First-principles data

With r2SCAN+rVV10, we obtain for C₉H₁₉BN₄O₅ (#9) an energy separation between the two highest valence bands of 0.00 eV.